Relaxed structures from a DFT study of these cases:
- aniline adsorbed on bare CoSi2(111), ending in a Si-Co-Si trilayer
- the reaction aniline → C6H6N* + H* (by C-H scission) on bare CoSi2(111), ending in a Si-Co-Si trilayer
- the reaction aniline → NHPh* + H* (by N-H scission) on bare CoSi2(111), ending in a Si-Co-Si trilayer

They can include metastable forms and reference structures, such as a clean host or a free molecule. Learned potentials proposed many of the starting structures, and made any amorphous part.

A slab (C6Co27H7NSi54), relaxed in r2SCAN+rVV10 with the first 27 atoms held:
95
Lattice="11.2586 0 0 -5.6293 9.7502 0 0 0 27.5" pbc="T T F"
Si 0 0 6
Si 3.753 0 6
Si 7.506 0 6
Si -1.876 3.25 6
Si 1.876 3.25 6
Si 5.629 3.25 6
Si -3.753 6.5 6
Si 0 6.5 6
Si 3.753 6.5 6
Co 0 2.167 6.766
Co 3.753 2.167 6.766
Co 7.506 2.167 6.766
Co -1.876 5.417 6.766
Co 1.876 5.417 6.766
Co 5.629 5.417 6.766
Co -3.753 8.667 6.766
Co 0 8.667 6.766
Co 3.753 8.667 6.766
Si 1.876 1.083 7.532
Si 5.629 1.083 7.532
Si 9.382 1.083 7.532
Si 0 4.333 7.532
Si 3.753 4.333 7.532
Si 7.506 4.333 7.532
Si -1.876 7.584 7.532
Si 1.876 7.584 7.532
Si 5.629 7.584 7.532
Si 0.001 2.165 9.029
Si 3.749 2.177 9.042
Si 7.523 2.171 9.04
Si -1.875 5.395 9.044
Si 1.886 5.402 9.042
Si 5.633 5.413 9.04
Si -3.766 8.669 9.044
Si 0.009 8.665 9.048
Si 3.767 8.672 9.04
Co 1.866 1.091 9.834
Co 5.636 1.09 9.844
Co 9.401 1.089 9.838
Co 0.007 4.314 9.836
Co -1.88 7.575 9.838
Co 1.89 7.577 9.846
Co 3.762 4.333 9.86
Co 7.508 4.327 9.854
Co 5.628 7.579 9.853
Si 3.75 0.003 10.545
Si 7.52 0.003 10.576
Si -1.871 3.248 10.648
Si 1.884 3.25 10.647
Si 0.005 6.488 10.558
Si 7.499 6.491 10.634
Si -5.625 9.746 10.645
Si 5.634 3.257 10.654
Si 3.765 6.492 10.656
Si 1.866 1.094 12.124
Si 5.652 1.101 12.149
Si 9.417 1.093 12.128
Si 0.013 4.304 12.125
Si 7.513 4.322 12.147
Si -1.885 7.564 12.146
Si 1.911 7.574 12.15
Si 5.631 7.578 12.147
Si 3.765 4.331 12.154
Co 3.757 0 12.81
Co 7.532 0.005 12.846
Co 0.01 6.488 12.826
Co 0.013 0.003 12.948
Co -3.748 6.493 12.938
Co -1.86 3.247 12.952
Co 1.88 3.243 12.952
Co 5.641 3.246 12.967
Co 3.762 6.497 12.969
Si -1.86 5.415 13.542
Si -3.74 8.671 13.533
Si 0.005 8.662 13.476
Si 0.007 2.164 13.624
Si 3.753 2.154 13.553
Si 7.526 2.155 13.58
Si 1.869 5.415 13.565
Si 5.639 5.416 13.612
Si 3.758 8.679 13.578
N 0.136 8.751 15.461
H 1.017 8.282 15.677
H 0.27 9.743 15.662
C -0.965 8.195 16.229
H 3.582 0.301 16.259
H -0.101 6.229 16.292
C -2.046 9.005 16.545
C -0.949 6.848 16.562
C -2.042 6.306 17.228
C -3.132 8.451 17.212
H -2.041 5.253 17.478
C -3.134 7.103 17.547
H -3.983 9.077 17.451
H 7.269 6.672 18.051

A slab (C6Co27H7NSi54), relaxed in r2SCAN+rVV10 with the first 27 atoms held:
95
Lattice="11.2586 0 0 -5.6293 9.7502 0 0 0 27.5" pbc="T T F"
Si 0 0 6
Si 3.753 0 6
Si 7.506 0 6
Si -1.876 3.25 6
Si 1.876 3.25 6
Si 5.629 3.25 6
Si -3.753 6.5 6
Si 0 6.5 6
Si 3.753 6.5 6
Co 0 2.167 6.766
Co 3.753 2.167 6.766
Co 7.506 2.167 6.766
Co -1.876 5.417 6.766
Co 1.876 5.417 6.766
Co 5.629 5.417 6.766
Co -3.753 8.667 6.766
Co 0 8.667 6.766
Co 3.753 8.667 6.766
Si 1.876 1.083 7.532
Si 5.629 1.083 7.532
Si 9.382 1.083 7.532
Si 0 4.333 7.532
Si 3.753 4.333 7.532
Si 7.506 4.333 7.532
Si -1.876 7.584 7.532
Si 1.876 7.584 7.532
Si 5.629 7.584 7.532
Si 0.003 2.191 9.047
Si 3.757 2.161 9.031
Si 7.506 2.167 9.033
Si -1.876 5.415 9.028
Si 1.877 5.413 9.035
Si 5.637 5.413 9.034
Si -3.72 8.652 9.047
Si -0.001 8.668 9.031
Si 3.732 8.655 9.049
Co 1.882 1.079 9.831
Co 5.629 1.08 9.834
Co 9.384 1.085 9.834
Co 3.757 4.328 9.825
Co 7.512 4.332 9.836
Co 5.637 7.584 9.825
Co -0.001 4.37 9.885
Co -1.837 7.56 9.89
Co 1.841 7.563 9.884
Si 0.004 0 10.619
Si 7.506 0.004 10.622
Si 1.882 3.246 10.616
Si 5.635 3.246 10.62
Si 9.381 3.248 10.638
Si -3.751 6.498 10.631
Si 3.76 6.496 10.6
Si -1.873 9.749 10.636
Si 0.004 6.495 10.758
Si 1.886 1.078 12.121
Si 5.633 1.106 12.116
Si 9.389 1.086 12.125
Si 3.791 4.31 12.103
Si 7.487 4.316 12.115
Si 5.641 7.586 12.114
Si 0 4.349 12.18
Si -1.844 7.563 12.191
Si 1.857 7.571 12.185
Co 0.006 0.001 12.915
Co -1.866 3.245 12.941
Co 1.876 3.243 12.909
Co 5.635 3.247 12.929
Co -3.757 6.51 12.926
Co 3.765 6.507 12.882
Co -1.88 9.743 12.934
Co 1.888 9.747 12.913
Co 0.02 6.481 13.338
Si -1.997 5.358 13.542
Si 2.003 5.356 13.497
Si 0.003 8.78 13.541
Si 0.007 2.141 13.578
Si 3.756 2.169 13.594
Si 7.504 2.163 13.596
Si 5.624 5.415 13.585
Si -3.776 8.679 13.581
Si 3.78 8.673 13.555
N 0.01 6.361 15.482
H -0.394 5.449 15.687
H -0.664 7.06 15.783
C 1.26 6.502 16.187
H 1.215 8.65 16.212
H 1.565 4.372 16.304
C 1.984 5.352 16.505
C 1.775 7.759 16.468
C 3.039 7.866 17.037
C 3.244 5.472 17.08
H 3.448 8.849 17.237
H 3.809 4.577 17.311
C 3.78 6.727 17.334
H 4.77 6.82 17.761

A slab (C6Co27H7NSi54), relaxed in r2SCAN+rVV10 with the first 27 atoms held:
95
Lattice="11.2586 0 0 -5.6293 9.7502 0 0 0 27.5" pbc="T T F"
Si 0 0 6
Si 3.753 0 6
Si 7.506 0 6
Si -1.876 3.25 6
Si 1.876 3.25 6
Si 5.629 3.25 6
Si -3.753 6.5 6
Si 0 6.5 6
Si 3.753 6.5 6
Co 0 2.167 6.766
Co 3.753 2.167 6.766
Co 7.506 2.167 6.766
Co -1.876 5.417 6.766
Co 1.876 5.417 6.766
Co 5.629 5.417 6.766
Co -3.753 8.667 6.766
Co 0 8.667 6.766
Co 3.753 8.667 6.766
Si 1.876 1.083 7.532
Si 5.629 1.083 7.532
Si 9.382 1.083 7.532
Si 0 4.333 7.532
Si 3.753 4.333 7.532
Si 7.506 4.333 7.532
Si -1.876 7.584 7.532
Si 1.876 7.584 7.532
Si 5.629 7.584 7.532
Si -0.016 2.17 9.043
Si 3.77 2.18 9.046
Si 7.513 2.167 9.028
Si -1.878 5.394 9.043
Si 1.884 5.415 9.039
Si 5.634 5.406 9.04
Si 0.024 8.667 9.046
Si 3.75 8.668 9.04
Si -3.753 8.661 9.05
Co 1.876 1.091 9.836
Co 5.652 1.091 9.836
Co 9.37 1.083 9.841
Co 0.001 4.329 9.842
Co 7.504 4.315 9.842
Co -1.866 7.572 9.839
Co 3.763 4.339 9.853
Co 1.891 7.579 9.852
Co 5.631 7.578 9.854
Si 3.764 0.003 10.53
Si 11.252 0.002 10.58
Si 9.384 3.245 10.642
Si 1.882 3.259 10.626
Si 0.015 6.492 10.627
Si 7.508 6.485 10.583
Si 5.632 3.248 10.656
Si 3.753 6.494 10.658
Si 1.881 9.743 10.655
Si 1.869 1.09 12.146
Si 5.655 1.087 12.126
Si 9.367 1.079 12.13
Si 0.006 4.325 12.131
Si 3.763 4.336 12.143
Si 7.504 4.304 12.132
Si -1.864 7.554 12.149
Si 1.893 7.574 12.143
Si 5.626 7.569 12.162
Co -1.874 9.741 12.791
Co 1.882 3.248 12.922
Co 9.377 3.237 12.941
Co 0.01 6.49 12.923
Co 7.507 6.481 12.861
Co 5.624 9.745 12.858
Co 7.504 -0.001 12.969
Co 5.636 3.234 12.971
Co 3.761 6.495 12.97
Si 3.751 2.149 13.518
Si -0.003 2.169 13.546
Si -1.869 5.401 13.547
Si -0.01 8.663 13.518
Si 7.51 2.161 13.625
Si 1.873 5.407 13.599
Si 5.636 5.403 13.586
Si -3.738 8.667 13.552
Si 3.752 8.669 13.584
H 6.501 8.083 15.84
C -3.815 8.625 15.862
C 1.799 0.268 16.144
H 0.865 0.809 16.064
H -2.621 6.832 16.068
C -2.619 7.912 16.146
C 2.957 0.94 16.436
C -1.456 8.575 16.437
C 4.184 0.238 16.516
H 6.205 0.424 16.487
H 5.361 1.891 16.485
H 2.947 2.012 16.594
H -0.534 8.027 16.597
N 5.345 0.906 16.703

A slab (C6Co27H7NSi54), relaxed in r2SCAN+rVV10 with the first 27 atoms held:
95
Lattice="11.2586 0 0 -5.6293 9.7502 0 0 0 27.5" pbc="T T F"
Si 0 0 6
Si 3.753 0 6
Si 7.506 0 6
Si -1.876 3.25 6
Si 1.876 3.25 6
Si 5.629 3.25 6
Si -3.753 6.5 6
Si 0 6.5 6
Si 3.753 6.5 6
Co 0 2.167 6.766
Co 3.753 2.167 6.766
Co 7.506 2.167 6.766
Co -1.876 5.417 6.766
Co 1.876 5.417 6.766
Co 5.629 5.417 6.766
Co -3.753 8.667 6.766
Co 0 8.667 6.766
Co 3.753 8.667 6.766
Si 1.876 1.083 7.532
Si 5.629 1.083 7.532
Si 9.382 1.083 7.532
Si 0 4.333 7.532
Si 3.753 4.333 7.532
Si 7.506 4.333 7.532
Si -1.876 7.584 7.532
Si 1.876 7.584 7.532
Si 5.629 7.584 7.532
Si -0.009 2.18 9.045
Si 3.777 2.171 9.043
Si 7.505 2.167 9.028
Si -1.872 5.405 9.041
Si 1.879 5.415 9.039
Si 5.637 5.394 9.043
Si 0.012 8.669 9.041
Si 3.736 8.669 9.046
Si -3.746 8.663 9.051
Co 1.885 1.092 9.838
Co 5.651 1.083 9.842
Co 9.368 1.092 9.834
Co 3.761 4.329 9.843
Co 7.516 4.315 9.842
Co 5.626 7.573 9.838
Co 0.001 4.34 9.853
Co -1.869 7.58 9.855
Co 1.872 7.579 9.853
Si 11.254 0.003 10.535
Si 3.768 0.003 10.58
Si 5.638 3.245 10.643
Si 1.881 3.259 10.629
Si 3.748 6.492 10.629
Si 7.511 6.486 10.58
Si -1.868 3.248 10.656
Si 0.01 6.494 10.657
Si 1.883 9.743 10.656
Si 1.904 1.091 12.147
Si 5.665 1.081 12.132
Si 9.379 1.085 12.123
Si 0.01 4.334 12.143
Si 3.765 4.326 12.132
Si 7.525 4.304 12.132
Si 1.881 7.574 12.144
Si 5.636 7.555 12.147
Si -1.852 7.569 12.164
Co -5.614 9.741 12.797
Co 1.887 3.248 12.927
Co 5.65 3.238 12.942
Co -3.739 6.48 12.857
Co 3.76 6.491 12.927
Co -1.852 9.747 12.858
Co 7.526 0 12.969
Co -1.867 3.233 12.968
Co 0.009 6.495 12.968
Si 0.013 2.148 13.523
Si 3.767 2.171 13.548
Si 5.633 5.402 13.547
Si 3.776 8.664 13.523
Si 7.513 2.162 13.624
Si -1.871 5.403 13.582
Si 1.892 5.407 13.601
Si -3.752 8.666 13.551
Si 0.015 8.668 13.582
H -2.717 8.07 15.825
C -3.658 8.613 15.857
C 1.989 0.254 16.144
H 2.924 0.795 16.062
H 6.405 6.82 16.059
C 6.405 7.899 16.145
C 0.833 0.926 16.445
C 5.243 8.563 16.442
C 10.864 0.226 16.523
H 8.844 0.414 16.497
H 9.689 1.88 16.497
H 0.845 1.998 16.605
H 4.322 8.015 16.603
N 9.704 0.894 16.712

A slab (C6Co27H7NSi54), relaxed in r2SCAN+rVV10 with the first 27 atoms held:
95
Lattice="11.2586 0 0 -5.6293 9.7502 0 0 0 27.5" pbc="T T F"
Si 0 0 6
Si 3.753 0 6
Si 7.506 0 6
Si -1.876 3.25 6
Si 1.876 3.25 6
Si 5.629 3.25 6
Si -3.753 6.5 6
Si 0 6.5 6
Si 3.753 6.5 6
Co 0 2.167 6.766
Co 3.753 2.167 6.766
Co 7.506 2.167 6.766
Co -1.876 5.417 6.766
Co 1.876 5.417 6.766
Co 5.629 5.417 6.766
Co -3.753 8.667 6.766
Co 0 8.667 6.766
Co 3.753 8.667 6.766
Si 1.876 1.083 7.532
Si 5.629 1.083 7.532
Si 9.382 1.083 7.532
Si 0 4.333 7.532
Si 3.753 4.333 7.532
Si 7.506 4.333 7.532
Si -1.876 7.584 7.532
Si 1.876 7.584 7.532
Si 5.629 7.584 7.532
Si -0.011 2.171 9.042
Si 3.77 2.163 9.041
Si 7.511 2.164 9.031
Si -1.877 5.406 9.029
Si 1.882 5.429 9.044
Si 5.631 5.413 9.033
Si -3.75 8.663 9.039
Si 0.006 8.661 9.043
Si 3.75 8.666 9.043
Co 1.878 1.089 9.833
Co 0.004 4.341 9.841
Co 3.76 4.33 9.842
Co 7.504 4.327 9.832
Co -1.867 7.572 9.841
Co 5.63 7.581 9.835
Co 5.652 1.069 9.861
Co 9.372 1.078 9.853
Co 1.875 7.599 9.88
Si 5.633 3.247 10.64
Si -1.874 3.251 10.636
Si 1.88 3.254 10.637
Si 3.755 6.498 10.638
Si 7.5 6.491 10.624
Si -1.873 9.744 10.588
Si 5.628 9.749 10.628
Si 7.519 0.002 10.708
Si 0.006 6.501 10.66
Si 1.879 1.088 12.125
Si 5.641 1.075 12.144
Si 9.373 1.079 12.149
Si 0.008 4.339 12.124
Si 3.771 4.33 12.133
Si 7.49 4.327 12.104
Si -1.916 7.546 12.115
Si 5.648 7.573 12.123
Si 1.855 7.594 12.183
Co 0.01 0.011 12.92
Co -1.85 3.262 12.931
Co 1.872 3.254 12.938
Co 3.749 6.505 12.932
Co 7.502 6.476 12.93
Co -1.871 9.729 12.872
Co 5.628 3.231 12.951
Co -0.012 6.504 13.012
Co 7.527 0.035 13.091
Si 0.012 2.17 13.591
Si 3.732 2.163 13.567
Si 7.543 2.278 13.569
Si -1.919 5.388 13.589
Si 1.912 5.392 13.565
Si 5.618 5.415 13.614
Si -0.062 8.645 13.579
Si 3.841 8.642 13.563
Si -3.76 8.659 13.567
H -0.628 6.173 14.428
N 0.904 9.37 14.901
H 6.143 0.508 15.213
C 1.672 8.754 15.949
H 8.668 0.66 16.065
H 0.457 6.996 16.079
C 1.338 7.501 16.447
C 2.784 9.43 16.456
C 2.145 6.902 17.41
C 3.569 8.835 17.433
H 1.889 5.915 17.775
H 4.436 9.363 17.811
C 3.263 7.561 17.9
H 3.892 7.088 18.643

A slab (C6Co27H7NSi54), relaxed in r2SCAN+rVV10 with the first 27 atoms held:
95
Lattice="11.2586 0 0 -5.6293 9.7502 0 0 0 27.5" pbc="T T F"
Si 0 0 6
Si 3.753 0 6
Si 7.506 0 6
Si -1.876 3.25 6
Si 1.876 3.25 6
Si 5.629 3.25 6
Si -3.753 6.5 6
Si 0 6.5 6
Si 3.753 6.5 6
Co 0 2.167 6.766
Co 3.753 2.167 6.766
Co 7.506 2.167 6.766
Co -1.876 5.417 6.766
Co 1.876 5.417 6.766
Co 5.629 5.417 6.766
Co -3.753 8.667 6.766
Co 0 8.667 6.766
Co 3.753 8.667 6.766
Si 1.876 1.083 7.532
Si 5.629 1.083 7.532
Si 9.382 1.083 7.532
Si 0 4.333 7.532
Si 3.753 4.333 7.532
Si 7.506 4.333 7.532
Si -1.876 7.584 7.532
Si 1.876 7.584 7.532
Si 5.629 7.584 7.532
Si 0.007 2.171 9.028
Si 3.748 2.17 9.042
Si 7.527 2.168 9.048
Si -1.868 5.415 9.039
Si 1.862 5.404 9.041
Si 5.635 5.415 9.041
Si -3.754 8.667 9.044
Si 0.006 8.658 9.049
Si 3.764 8.665 9.036
Co 1.875 1.09 9.836
Co 5.633 1.083 9.845
Co 9.407 1.091 9.826
Co 3.745 4.336 9.839
Co 7.524 4.334 9.85
Co 1.882 7.568 9.839
Co 5.637 7.575 9.848
Co -0.015 4.321 9.854
Co -1.871 7.581 9.861
Si 3.751 0.001 10.579
Si 1.868 3.253 10.634
Si 5.634 3.254 10.563
Si -3.748 6.496 10.643
Si 0.005 6.493 10.605
Si 3.757 6.497 10.639
Si -5.617 9.745 10.629
Si 1.891 9.748 10.573
Si 9.376 3.238 10.672
Si 1.87 1.091 12.124
Si 9.447 1.082 12.096
Si -0.042 4.311 12.149
Si 3.732 4.344 12.126
Si 7.514 4.335 12.147
Si 1.884 7.565 12.142
Si 5.661 7.565 12.126
Si 5.695 1.049 12.162
Si -1.875 7.583 12.179
Co 5.626 3.254 12.832
Co 3.767 0.015 12.851
Co 1.842 3.26 12.93
Co -0.006 6.503 12.885
Co 3.757 6.499 12.945
Co -5.607 9.745 12.933
Co 1.977 9.736 12.853
Co 9.332 3.197 13.012
Co -3.738 6.492 12.951
Si 3.715 2.193 13.489
Si 7.439 2.098 13.631
Si -0.009 2.153 13.613
Si -1.869 5.389 13.586
Si 1.876 5.419 13.556
Si 5.62 5.4 13.557
Si 3.823 8.639 13.553
Si -3.739 8.679 13.563
Si 0.03 8.715 13.643
H 2.565 9.486 14.303
H 5.555 1.878 15.146
N 6.502 1.634 15.468
C 0.366 8.934 15.513
H -0.054 6.862 15.86
C 6.489 0.348 16.139
H 6.77 2.363 16.126
C 0.327 7.775 16.304
C 6.978 0.321 17.439
C 0.796 7.748 17.611
H 7.372 1.231 17.881
H 0.759 6.824 18.175
C 1.33 8.896 18.177
H 1.721 8.887 19.187
